First-principles data

intermetallic Mo₃Al (Pm3̄n), Ga_Mo by PBEsol on r²SCAN geometries (remark: not checked against measurements) => heat of solution of gallium (references: bulk Ga and bulk Mo) 1.28 eV
amorphous Y₂Si₂O₇ with one added Ir atom, charge state 0, ground-state site in each structural model, averaged over models by r²SCAN+rVV10 on r²SCAN geometries (remark: not checked against measurements; a learned potential made the glass; the glass settled further in some cells) => heat of solution relative to bulk Ir 3.89 eV, E_sol vs. isolated Ir atom -3.68 eV
iridium oxide IrO₂ (P4₂/mnm), Pd_Ir, Δμi ≤ 0 and vacancy E_f ≥ 0 as the only bounds on the rich limits, no limits from other compounds by PBEsol on r²SCAN geometries (remark: not checked against measurements) => Pd impurity formation energy in the Ir-rich limit, referenced to bulk Pd 1.31 eV, Pd impurity formation energy in the O-rich limit, referenced to bulk Pd -1.35 eV
amorphous AlN with one added Co atom, charge state q = +3, electron chemical potential at midgap, average over the cells' most stable sites by r²SCAN+rVV10 on r²SCAN geometries (remark: not checked against measurements; a learned potential made the glass; an electronic state is unsure; charge or spin leaves the guest in some cells) => heat of solution relative to bulk Co 4.04 eV, E_sol vs. isolated Co atom -0.85 eV
titanium silicide TiSi₂ (Cmcm), Mg_Ti, Δμi ≤ 0 and vacancy E_f ≥ 0 as the only bounds on the rich limits, no limits from other compounds by PBEsol on r²SCAN geometries (remark: not checked against measurements) => Mg impurity formation energy in the Ti-rich limit, referenced to bulk Mg 3.04 eV, Mg impurity formation energy in the Si-rich limit, referenced to bulk Mg 1.03 eV
molybdenum carbide Mo₂C (Pbcn), one F atom captured by the C monovacancy, F neighbouring 4 Mo and 2 C, vacancy creation included, F from HF precursor giving off H₂, C removed to its elemental phase by RPBE on rescaled r²SCAN geometries (remark: not checked against measurements) => solution energy without ZPE correction 4.05 eV, solution energy E_sol with r²SCAN ZPE 4.03 eV
NbC (Fm-3m), Re on Nb's site, rich limits set by the pure elements or spontaneous vacancies, ignoring other compounds by r²SCAN (remark: not checked against measurements) => Re impurity formation energy in the Nb-rich limit, referenced to bulk Re 1.46 eV, Re impurity formation energy in the C-rich limit, referenced to bulk Re 1.40 eV
intermetallic Ni₂Al₃ (P3̄m1), Ag_Al, most stable of the symmetry-inequivalent sites, chemical-potential limits from the pure elements or the onset of spontaneous vacancies, other compounds neglected by RPBE on r²SCAN geometries (remark: not checked against measurements) => Ag impurity formation energy in the Ni-rich limit, referenced to bulk Ag 0.62 eV, Ag impurity formation energy in the Al-rich limit, referenced to bulk Ag 1.61 eV
niobium silicide NbSi₂ (P6₂22), La_Si by optB86b-vdW on r²SCAN geometries (remark: not checked against measurements) => heat of solution of lanthanum (references: bulk La and bulk Si) 4.06 eV
amorphous Si₃N₄ with one added Nb atom, charge state q = +3, electron chemical potential at midgap, average over the cells' most stable sites by HSE06 on r²SCAN geometries (remark: not checked against measurements; a learned potential made the glass; the guest binds to a flaw of the glass in some cells) => E_sol vs. isolated Nb atom -3.68 eV
amorphous ZrB₂ with one added Ti atom, atom relaxed after insertion at the largest voids, unweighted mean over sites by PBEsol on r²SCAN geometries (remark: not checked against measurements; a learned potential made the glass) => heat of solution relative to bulk Ti -0.17 eV
an extra Rh atom in amorphous As2Se3, charge +3, Fermi level at mid-gap, mean over cells' lowest sites by DD-PBE0 on r²SCAN geometries (remark: not checked against measurements; a learned potential made the glass; the guest binds to a flaw of the glass in some cells) => E_sol vs. isolated Rh atom -4.30 eV
extra Ag atom in organosilicate glass (SiCOH) with one methyl group to three Si, charge state q = +1, electron chemical potential at midgap, average over the cells' most stable sites by r²SCAN (remark: not checked against measurements; the glass is a bond-switching model) => heat of solution relative to bulk Ag 1.98 eV, E_sol vs. isolated Ag atom -0.89 eV
Rh_i in Si-rich a-SiN:H with 13 at.% H, charge state 0, ground-state site in each structural model, averaged over models by DD-PBE0 on r²SCAN geometries (remark: not checked against measurements; the glass is a bond-switching model) => E_sol vs. isolated Rh atom -4.15 eV
cobalt silicide CoSi₂ (Fm3̄m), Nb_Si by PBEsol on r²SCAN geometries (remark: not checked against measurements) => heat of solution of niobium (references: bulk Nb and bulk Si) 0.75 eV
amorphous Al₂O₃ with one added Pt atom, charge state q = -1, electron chemical potential at midgap, average over the cells' most stable sites by DD-PBE0 on r²SCAN geometries (remark: not checked against measurements; a learned potential made the glass) => E_sol vs. isolated Pt atom -0.17 eV
TaN (P-62m), Cu on N's site by r²SCAN (remark: not checked against measurements; may not be converged with the cell's size) => Cu impurity formation energy, referenced to bulk Cu and N₂ 7.47 eV
yttrium interstitial in hydrogenated SiCN glass, 21 at.% hydrogen, charge state q = +1, electron chemical potential at midgap, average over the cells' most stable sites by HSE06 on r²SCAN geometries (remark: not checked against measurements; the glass is a bond-switching model; the guest binds to a flaw of the glass in some cells; the glass settled further in some cells) => E_sol vs. isolated Y atom -6.08 eV
an extra Ag atom in amorphous Ni60Nb40, relaxed from the largest voids, mean over sites by RPBE on r²SCAN geometries (remark: not checked against measurements; a learned potential made the glass) => heat of solution relative to bulk Ag 1.36 eV
Re (P6₃/mmc), Sb_Re by r²SCAN (remark: not checked against measurements) => dissolution energy of Sb, referenced to bulk Sb 1.44 eV
tantalum nitride Ta₄N₅ (I4/m), Be_Ta, Δμi ≤ 0 and vacancy E_f ≥ 0 as the only bounds on the rich limits, no limits from other compounds by optB86b-vdW on r²SCAN geometries (remark: not checked against measurements) => Be impurity formation energy in the Ta-rich limit, referenced to bulk Be 1.51 eV, Be impurity formation energy in the N-rich limit, referenced to bulk Be -1.04 eV
a-LaAlO₃, one Kr atom, min.-energy site, 1 cell, d(center–nearest atom) = 2.32 Å in pristine glass, min. contact d(Kr···O) = 2.80 Å by r²SCAN+rVV10 (remark: not checked against measurements; a learned potential made the glass; the energy may include a settling of the glass) => solution energy (relative to the free gas, negative if bound) 0.85 eV, change in zero-point energy on dissolution 0.02 eV
interstitial Au atom in organosilicate glass (SiCOH) with 25% CH₂ bridges, charge state q = +2, electron chemical potential at midgap, average over the cells' most stable sites by HSE06 on r²SCAN geometries (remark: not checked against measurements; the glass is a bond-switching model; charge or spin leaves the guest in some cells; an electronic state is unsure) => E_sol vs. isolated Au atom 3.60 eV
Si₄₀O₇₀ model of amorphous SiOₓ with x = 1.75, one HF molecule, min.-energy site, 1 cell, d(center–nearest atom) = 2.53 Å in pristine glass, min. contact d(H···O) = 1.64 Å by rev-vdW-DF2 on r²SCAN+rVV10 geometries (remark: not checked against measurements; the glass is a bond-switching model) => solution energy (relative to the free gas, negative if bound) -0.46 eV
niobium nitride NbN (P6̄m2), Rh_N, Δμi ≤ 0 and vacancy E_f ≥ 0 as the only bounds on the rich limits, no limits from other compounds by PBEsol on r²SCAN geometries (remark: not checked against measurements) => Rh impurity formation energy in the Nb-rich limit, referenced to bulk Rh 6.28 eV, Rh impurity formation energy in the N-rich limit, referenced to bulk Rh 8.94 eV
intermetallic NbAl₃ (I4/mmm), Ru_Al, most stable of the symmetry-inequivalent sites, chemical-potential limits from the pure elements or the onset of spontaneous vacancies, other compounds neglected by RPBE on r²SCAN geometries (remark: not checked against measurements) => Ru impurity formation energy in the Nb-rich limit, referenced to bulk Ru 0.51 eV, Ru impurity formation energy in the Al-rich limit, referenced to bulk Ru 1.07 eV
tantalum nitride Ta₅N₆ (P6₃/mcm), Wᵢ by optB86b-vdW on r²SCAN geometries (remark: not checked against measurements) => dissolution energy of W, referenced to bulk W 3.24 eV
ZrSi2 (Cmcm), V on Si's site, the lowest of the inequivalent sites, rich limits set by the pure elements or spontaneous vacancies, ignoring other compounds by RPBE on r²SCAN geometries (remark: not checked against measurements) => V impurity formation energy in the Zr-rich limit, referenced to bulk V 0.29 eV, V impurity formation energy in the Si-rich limit, referenced to bulk V 1.11 eV
a-MgAl₂O₄, one Ne atom, min.-energy site, 1 cell, d(center–nearest atom) = 2.46 Å in pristine glass, min. contact d(Ne···O) = 2.58 Å by r²SCAN on r²SCAN+rVV10 geometries (remark: not checked against measurements; a learned potential made the glass) => solution energy (relative to the free gas, negative if bound) 0.40 eV
intermetallic IrAl (Pm3̄m), La_Ir by PBEsol on r²SCAN geometries (remark: not checked against measurements; may not be converged with the cell's size) => heat of solution of lanthanum (references: bulk La and bulk Ir) 5.92 eV
molybdenum phosphide MoP (P6̄m2), Mgᵢ by r²SCAN (remark: not checked against measurements) => dissolution energy of Mg, referenced to bulk Mg 5.83 eV
an extra K atom in amorphous W2C, relaxed from the largest voids, mean over sites by PBEsol on r²SCAN geometries (remark: not checked against measurements; a learned potential made the glass; an estimate, as the glass settled further at some sites) => heat of solution relative to bulk K 5.22 eV